Calculated properties

LaRuSbO<sub>6</sub> (#149) by CHGNet 0.3.0 (machine-learned potential) (remark: without LO-TO splitting) => highest phonon wavenumber at q = 0 (without LO–TO splitting) 547 cm^-1
VPO5 (P42/mbc) by r2SCAN meta-GGA (remark: without LO-TO splitting) => highest phonon wavenumber at q = 0 (without LO–TO splitting) 1207 cm^-1
TlGeP (P3m1) by PET-OMat-S (machine-learned potential) (remark: without LO-TO splitting) => highest phonon wavenumber at q = 0 (without LO–TO splitting) 326 cm^-1
C<sub>2</sub>H<sub>2</sub>N<sub>2</sub>S (#62), pressurized to 2 GPa by rVV10 (remark: without LO-TO splitting) => highest phonon wavenumber at q = 0 (without LO–TO splitting) 3355 cm^-1
USnS (P4/nmm) by HSE06 hybrid DFT (remark: doubtful: the cells may be in different spin or electronic states, so their differences needn't come from the stated change; without LO-TO splitting) => highest phonon wavenumber at q = 0 (without LO–TO splitting) 241 cm^-1
ScCo<sub>2</sub>Ga (#63) by DFT (PBEsol) (remark: without LO-TO splitting) => highest phonon wavenumber at q = 0 (without LO–TO splitting) 317 cm^-1
HgZnSTe (#160) by Stillinger-Weber (force field) (remark: without LO-TO splitting) => highest phonon wavenumber at q = 0 (without LO–TO splitting) 400 cm^-1
Sr<sub>2</sub>ZrAu<sub>3</sub>Sb<sub>4</sub> (#115) by MACE-MPA-0 (machine-learned potential) (remark: without LO-TO splitting) => highest phonon wavenumber at q = 0 (without LO–TO splitting) 169 cm^-1
HfCr4Ga3 (P4/mmm) by PET-OMat-S (machine-learned potential) (remark: without LO-TO splitting) => highest phonon wavenumber at q = 0 (without LO–TO splitting) 238 cm^-1
Lu<sub>4</sub>Co<sub>2</sub>Sn<sub>5</sub> (#12) by DFT (PBEsol) (remark: without LO-TO splitting) => highest phonon wavenumber at q = 0 (without LO–TO splitting) 261 cm^-1
SnPb3O6 (R3) by optPBE-vdW (remark: without LO-TO splitting) => highest phonon wavenumber at q = 0 (without LO–TO splitting) 550 cm^-1
Sc6Bi4SeS (C2) by PET-MAD-S 1.6 (machine-learned potential) (remark: without LO-TO splitting) => highest phonon wavenumber at q = 0 (without LO–TO splitting) 238 cm^-1
TaNi7 (P-6m2) by MACE-MPA-0 (machine-learned potential) (remark: without LO-TO splitting) => highest phonon wavenumber at q = 0 (without LO–TO splitting) 262 cm^-1
La<sub>4</sub>Pb<sub>3</sub> (#148) by DFT (PBEsol) (remark: without LO-TO splitting) => highest phonon wavenumber at q = 0 (without LO–TO splitting) 117 cm^-1
HfRuIn5 (P4/mmm) by DFT (PBEsol) (remark: without LO-TO splitting) => highest phonon wavenumber at q = 0 (without LO–TO splitting) 218 cm^-1
Nb<sub>8</sub>Cr (#139) by GFN1-xTB (tight binding) (remark: without LO-TO splitting) => highest phonon wavenumber at q = 0 (without LO–TO splitting) 211 cm^-1
TiMo<sub>15</sub> (#221) by PET-OMAD-S (machine-learned potential) (remark: without LO-TO splitting) => highest phonon wavenumber at q = 0 (without LO–TO splitting) 279 cm^-1
orthorhombic HgO by rev-vdW-DF2 (remark: without LO-TO splitting) => highest phonon wavenumber at q = 0 (without LO–TO splitting) 550 cm^-1
Ca<sub>6</sub>Al<sub>2</sub>O (#225) by SevenNet-l3i5 (machine-learned potential) (remark: without LO-TO splitting) => highest phonon wavenumber at q = 0 (without LO–TO splitting) 269 cm^-1
MnPt2 (I41/amd) by MACE-MPA-0 (machine-learned potential) (remark: without LO-TO splitting) => highest phonon wavenumber at q = 0 (without LO–TO splitting) 215 cm^-1
Pt<sub>3</sub>AlNi<sub>4</sub> (#25) by DFT (PBEsol) (remark: without LO-TO splitting) => highest phonon wavenumber at q = 0 (without LO–TO splitting) 305 cm^-1
C<sub>5</sub>H<sub>12</sub>N<sub>2</sub>S (#14), pressurized to 2 GPa by rVV10 (remark: doubtful: the cell isn't fully relaxed; without LO-TO splitting) => highest phonon wavenumber at q = 0 (without LO–TO splitting) 3227 cm^-1
TiBiO<sub>3</sub> (#167) by MACE-MPA-0 (machine-learned potential) (remark: without LO-TO splitting) => highest phonon wavenumber at q = 0 (without LO–TO splitting) 522 cm^-1
WAs (I41md) by DFT (PBEsol) (remark: without LO-TO splitting) => highest phonon wavenumber at q = 0 (without LO–TO splitting) 280 cm^-1
YNi<sub>2</sub>Ga (#194) by PET-OMat-S (machine-learned potential) (remark: without LO-TO splitting) => highest phonon wavenumber at q = 0 (without LO–TO splitting) 239 cm^-1
Rb<sub>2</sub>PdO<sub>2</sub> (#71) by r2SCAN meta-GGA (remark: without LO-TO splitting) => highest phonon wavenumber at q = 0 (without LO–TO splitting) 505 cm^-1
C<sub>24</sub>H<sub>18</sub>N<sub>6</sub> (#2), pressurized to 1.5 GPa by vdW-DF3-opt1 (remark: without LO-TO splitting) => highest phonon wavenumber at q = 0 (without LO–TO splitting) 3133 cm^-1
ReRuIr<sub>4</sub> (#10) by PET-OMat-S (machine-learned potential) (remark: without LO-TO splitting) => highest phonon wavenumber at q = 0 (without LO–TO splitting) 212 cm^-1
Ru<sub>3</sub>Pd<sub>3</sub>Al<sub>5</sub>Ge (#35) by PET-OMAD-S (machine-learned potential) (remark: without LO-TO splitting) => highest phonon wavenumber at q = 0 (without LO–TO splitting) 390 cm^-1
GaSeTe (#1) by DFT (PBEsol) (remark: without LO-TO splitting) => highest phonon wavenumber at q = 0 (without LO–TO splitting) 240 cm^-1
Cu2HgSiS2Se2 (Fmm2) by PET-OMat-S+D3(BJ) (machine-learned potential) (remark: without LO-TO splitting) => highest phonon wavenumber at q = 0 (without LO–TO splitting) 467 cm^-1
C<sub>12</sub>H<sub>4</sub>N<sub>4</sub>S<sub>3</sub> (#33) by r²SCAN+D3(BJ) (remark: without LO-TO splitting) => highest phonon wavenumber at q = 0 (without LO–TO splitting) 3231 cm^-1